Q: What does ωB97M-V//r²SCAN+rVV10 give for the etch step Br2(g) → Br (on 1 O) + Br (on 2 Zr), with the surface's O-Zr and Zr-O formed, and O-Zr and Zr-O parted (Br2 breaking its Br-Br bond) on bare monoclinic ZrO2(001) (1.07 nm² cell) (remark: not checked against measurements; the surface is metastable, as it has a lower form)?
A: The E(product) − E(separated reactants) is -1.71 eV.

Task: estimate the PBEsol ΔSCF on r²SCAN+rVV10 geometries result for a Cl atom (in ClMoO2; bonded to Mo, and to Cu of the surface) of the adsorbed product of the step MoO2Cl2 → MoO2Cl* + Cl* on bare Cu(110) (coverage 0.93 per nm²) (remark: not checked against measurements; not fully relaxed in its magnetic state; the product may have lower forms).
Answer: BE(Cl 2p3/2) + Φ(adsorbate-free surface) − BE(Cl 2p3/2, Cl bonded to Mo in MoO<sub>2</sub>Cl<sub>2</sub> gas) -2.98 eV

Q: What does PW6B95-D3(BJ)//ωB97X-D3(BJ) give for an intermediate of the gas-phase oxidative addition Cu(hfac) + SiH2Cl2 → Cu(SiH2Cl)(hfac)Cl (singlet, with both the old and the new bonds; hfac: hexafluoroacetylacetonate) (remark: not checked against measurements)?
A: The enthalpy minus the summed enthalpies of the isolated reactants, all at 298 K is -69.9 kJ mol⁻¹.

Q: What does r²SCAN give for S diffusion along the coincidence interface of Rh(111) with N-terminated WC-type TaN(0001) (matched at 16:13 surface cells, rotated by 13.9°, TaN strained by 1.5% and 1.5%) (remark: this method missed its lab check; an idealized interface)?
A: The energy of substitutional S relative to the lowest-energy S configuration there is 0.00 eV and the ΔE(S_Rh–V_Rh) vs. the lowest-energy S configuration there is 0.05 eV.